First-principles data

MnFeAl2 (space group Fm-3m), (110) surface, 6.1 Å film by HSE -> density of states within about 0.2 eV of the Fermi energy 0.319 states/eV per atom, spin polarization ratio near the Fermi energy 3.42 %, largest single-site spin moment (m$_{max}$) 3.810 Bohr magnetons
PtAgCu2 (space group R-3m) by r²SCAN -> lattice parameter a 2.736 angstrom, lattice parameter c 51.96 angstrom, ρ 12.72 g/cm³, mean distance to the closest neighbouring atom 2.669 angstrom, closest atom–atom distance 2.640 angstrom
Sr4 Zn1 (space group I4/mmm), O$_{\mathrm{i}}^{0}$ center, periodic cell with 25 atoms by SG4 -> density of states within about 0.4 eV of the Fermi energy 1.041 states/eV per atom
As6 La5 Y1 (space group C2/m) by GGA-PBEsol (remark: without LO-TO splitting) -> ω$_{max}$(Γ) 174 1/cm
As2 Au1 La1 Zn1 (space group P3m1), V$_{\mathrm{Zn}}^{0}$ center, periodic cell with 45 atoms by r²SCAN -> density of states within about 0.4 eV of the Fermi energy 0.162 states/eV per atom
Al3 In3 N4 P2 (space group P1), V$_{\mathrm{Al}}^{0}$ center (site 2 of 3), periodic cell with 24 atoms by r²SCAN -> maximum change in position of a host atom 1.958 angstrom
Al2 Au4 Sr3 (space group C2/m) by r²SCAN -> density of states within about 0.2 eV of the Fermi energy 0.539 states/eV per atom
Chevrel-phase Mo$_{3}$Te$_{4}$, Bi$_{\mathrm{Mo}}$ center, 1/12 substitution by DFT-LDA -> computed E$_{gap}$ (HOMO-LUMO) 0.000 eV